Calculated properties

Formula & Space group & Case & Method & Result & measured \\
\hline
Zn$_{5}$SeS$_{4}$ & I-4m2, tetragonal & - & HSE06 & calculated lowest direct bandgap 3.11 eV & - \\
TaRu$_{3}$ & Pm-3m, cubic & - & r²SCAN & mass density 13.85 g/cm³; energy above the convex hull of competing phases 65 meV/atom; E$_{coh}$ per atom 6.91 eV/atom; D(E$_{F}$) 1.02 per eV per atom & - \\
Ag3Hg2In3Te8 & P-4 & - & r²SCAN+rVV10 & heat of formation -0.3 eV/atom & - \\
Sc2OsSn & P4/mmm & - & r²SCAN+rVV10 & magnetic moment 0.0 μB/atom & - \\
rock-salt BaO & Fm-3m, cubic & - & HSE06 & calculated E$_{gap}$ 3.3 eV & band gap 3.98 eV (NaCl structure, 2 K, direct, at X) \\
CuBe$_{2}$ & Fd-3m, cubic & - & r²SCAN & bulk modulus K 146 GPa & - \\
(NS2)(AsF6) & C2/m & - & rev-vdW-DF2 & magnetic moment 0.0 μB/atom & - \\
Y$_{2}$CI$_{2}$ & P-3m1, trigonal & - & G0W0@r²SCAN (with r²SCAN's spin-orbit coupling added) & calculated smallest direct gap from G0W0 with spin-orbit coupling 1.68 eV; calculated energy difference between the lowest direct and fundamental quasiparticle gaps (G₀W₀ including spin–orbit coupling) 0.39 eV & - \\
LaNiAg & Pnma & (001) surface, no spin & r²SCAN & work function Φ 3.6 eV & - \\
CaAs$_{2}$P & C2/m, monoclinic & - & r²SCAN & average surface energy of the equilibrium crystal shape 0.55 J/m2; Wulff area ratio A$_{hkl}$/A$_{total}$ for the dominant form 40 %; equilibrium crystal shape (ECS) flatness 1.43; degree of elongation of the equilibrium particle shape 1.11; sphericity of the Wulff shape 0.87; 5 nm particle formation energy -0.589 eV/atom & - \\
Bi5Cu4S10 & C2/m & - & r²SCAN+rVV10 & mass density 6.57 g/cm³; energy above the convex hull of competing phases 6 meV/atom; E$_{coh}$ per atom 3.54 eV/atom; D(E$_{F}$) 0.37 per eV per atom & density 6.39 g/cm³ (single crystal, X-ray density, X-ray diffraction) \\
NaMgN & P4/nmm, tetragonal & - & r²SCAN & heat of formation -0.4 eV/atom & - \\
AgSbTe & Pnma, orthorhombic & (100) surface plane & r²SCAN+rVV10 & surface energy σ 0.3 J/m2 & - \\
WMo & Fd-3m, cubic & (111) surface plane & r²SCAN & surface energy σ 3.4 J/m2 & - \\
TiFe$_{6}$Ge$_{6}$ & P6/mmm, hexagonal & (0001) surface plane & r²SCAN & work function Φ 5.1 eV & - \\
Cd$_{5}$ZnO$_{6}$ & P31m, trigonal & - & r²SCAN & average volume per atom 15 Å³/atom & - \\